Computed values

[r2SCAN+rVV10] C14H16O4Se (space group C2/c): hole mass (along c) = 5.2 m_e, hole mass (along b) = 14 m_e
[r²SCAN] Ca-Zn-Al compound Ca2ZnAl7 (space group P4mm): energy of formation = -0.27 eV/atom